{"formula": "periclase (MgO)", "case": "sodium–sodium complex (NaMg–NaMg), charge 0, spin 1, about D2h symmetry, nucleus: O with 6 Mg at 2.11 to 2.20 Å, 2.65 Å from the atom with the most spin, mean of 2 alike", "xc": "PBEsol on HSE06 geometries", "remark": "HSE06, which gave the structure, may spread the hole too far; not a gapped ground state in this method", "a_iso(¹⁷O) [MHz]": -4.44, "electron–nuclear dipolar coupling constant T for ¹⁷O (A∥ = A_iso + 2T) [MHz]": -10.1, "oxygen-17 quadrupole coupling constant (QCC) [MHz]": -1.94, "atomic spin population (Voronoi partitioning) [electrons]": 0.142}
{"formula": "HfZrO4", "sg": "Pc", "case": "Al on Zr's site next to N on O's site, polar orthorhombic phase, Hf and Zr in alternate (001) planes, charge +1, spin 1/2, on the O site with 1 Hf and 2 Zr at a mean 2.11 Å, about C1 symmetry, nucleus: Al with 4 O at 1.81 to 2.01 Å and 1 N at 1.93 Å, part of the defect, 1.93 Å from the atom with the most spin", "xc": "DD-PBE0 on HSE06 geometries", "²⁷Al nuclear quadrupole coupling constant (NQCC) [MHz]": -9.74, "atomic spin population (Voronoi partitioning) [electrons]": -0.004}
{"formula": "the reaction 2 MoOCl4(g) + 3 SiH4(g) → Mo(s) + MoO2Cl2(g) + 3 SiCl2(g) + 6 H2(g)", "xc": "rev-vdW-DF2", "remark": "this method missed its lab check, putting depositions too far uphill", "reaction energy (electronic) [eV]": 0.49, "ΔG at 200 °C with each gas at 1 bar [eV]": -3.05, "ΔG at 300 °C with each gas at 1 bar [eV]": -3.72, "ΔG at 400 °C with each gas at 1 bar [eV]": -4.40}
{"formula": "α-Ga2O3 (R-3c) with Ce on 3.12% of the Ga sites (1.3×10²¹ cm⁻³)", "case": "periodic array of neutral dopants, at the undoped r2SCAN lattice, no spin-orbit coupling", "xc": "r2SCAN meta-GGA", "remark": "not checked against measurements; dopant states pin the Fermi level, so the carrier count is an estimate", "Ω_cell × rms electron–dopant matrix element M_kk′ for k and k′ 0.70 Å⁻¹ apart at 1.31 eV from the band edge [eV Å³]": 49}